Dy₂O₃ (dysprosium oxide) in Ia3̄, cubic, substitutional nitrogen on the oxygen site, with the pure elements as reservoirs / DFT-HSE06 (remark: the guest's 4f shell is frozen; not checked against measurements) / defect formation energy of the +4 charge state for EF at the valence band edge -0.09 eV